DFT results

Within PBEsol, NaInF2Cl2 [P4/mmm] is found to have an index of refraction at 193 nm of 1.674, an absorption index k at 193 nm of 0.484, a n_avg (long-wavelength limit, mean over directions) of 1.609 and a birefringence (ne − no) of 0.185.
Within PBEsol, tetragonal ordered Mg0.5Hg0.5F2 [P4/mmm, No. 123] is found to have an index of refraction at 193 nm of 1.718, an absorption index k at 193 nm of 0.352, a n_avg (long-wavelength limit, mean over directions) of 1.712 and a birefringence (ne − no) of 0.021.
Within r2SCAN, CaNbO3 [R-3c] is found to have an index of refraction at 193 nm of 1.967 and an absorption index k at 193 nm of 1.390.
Within PBEsol, tetragonal LaAgF4 [P4/mmm, No. 123] is found to have an index of refraction at 193 nm of 1.966, an absorption index k at 193 nm of 0.227, a n_avg (long-wavelength limit, mean over directions) of 1.677 and a birefringence (ne − no) of -0.018.
tetragonal IrAl [P4/mmm, No. 123] was studied in r2SCAN (remark: doubtful: two programs disagree under PBEsol), where its index of refraction at 193 nm equals 2.371 and its absorption index k at 193 nm equals 1.167.